formula  space group  system  theory  remark  result
wurtzite AlN  P63mc  Tc on Al's site, charge +1, spin 1/2, about Cs symmetry, nucleus: Al with 4 N at 1.86 to 1.92 Å, 3.14 Å from the atom with the most spin, mean of 2 alike  PBEsol on HSE06 geometries  the isotropic part lacks core polarization  isotropic ²⁷Al HFCC 6.27 MHz; axial part b of the aluminum-27 hyperfine interaction (A∥ = A_iso + 2b) 1.20 MHz
ZB indium phosphide  -  boron–hydrogen defect pair (B_In–Hᵢ), charge 0, spin 1/2, about C3v symmetry, nucleus: P with 4 In at 2.55 to 2.56 Å, 4.02 Å from the atom with the most spin, mean of 3 alike  DD-PBE0 on HSE06 geometries  this charge is never the stable one; the isotropic part lacks core polarization  isotropic ³¹P hyperfine coupling constant 35.0 MHz; ³¹P dipolar HFC A_dip (A∥ = A_iso + 2A_dip) 8.29 MHz
pristine HfN(100)  -  recoil ejection of Hf from the surface, kick along the outward normal to the Hf atom, which has 5 Hf-N bonds to the surface and lies 0.14 Å below the highest atom, 0.82 nm² cell at 0 K  r²SCAN molecular dynamics  not checked against measurements  threshold recoil energy 10.0 eV; E_th(recoil)/E_removal(frozen atoms) 1.06
a 4-atom Sb cluster on TiN(111), with a full layer of F in the places of the next N  -  unreacted with the surface  RPBE  the same calculation in r2SCAN+rVV10 missed its lab check; the flat form may be barely stable, or a saddle; an idealized termination  total energy difference, heaped or upright configuration minus flat-lying configuration -1.71 eV